Q: What does r2SCAN meta-GGA give for a Ga atom (bonded to 4 O; 3.76 Å from the defect) at an O vacancy holding one H (charge -1; as H on metal; the missing O was bonded to 3 Ga; nearest metals Ga at 1.4 Å, Ga at 1.9 Å, Ga at 2.0 Å, Ga at 3.2 Å and Ga at 3.5 Å) in amorphous indium-gallium oxide (1:5 In:Ga) (remark: not checked against measurements; a learned potential made the glass; metals trap two of the electrons, and in HSE06 such forms are almost never as stable as charge +1; without the cell's charged background, about 0.2 eV higher per unit of positive charge; with the core hole its sign may differ)?
A: The Ga 1s binding energy shift in the initial-state approximation, relative to the Ga mean in the pristine film is -0.15 eV and the defect-induced initial-state shift in the Ga 1s binding energy of the same atom is 0.10 eV.